DFT results

O interstitial near the SiO₂/4H-SiC(112̄0) interface, 1.7 Å into the 4H-SiC from interface 2, bonded to 3 Si at charge +2, bonded to 1 C + 1 Si at charge -2 | r2SCAN (remark: one site in one model; includes a wider rearrangement of the stack; the same calculation in HSE06 missed its lab check) | transition level above valence band of 4H-SiC (0/-2) 2.53 eV